1. m-ZrO2, N dopant on an O site adjacent to a N dopant on an O site, charge +1, spin 1/2, on the O site with 3 Zr at a mean 2.09 Å and the O site with 3 Zr at a mean 2.09 Å, about C1 symmetry, nucleus: Zr with 6 O at 2.09 to 2.27 Å and 1 N at 2.22 Å, 3.03 Å from the atom with the most spin: HSE (remark: the isotropic part is numerically unsure by about 3 MHz; the isotropic part lacks core polarization) isotropic component of the ⁹¹Zr hyperfine tensor -60.8 MHz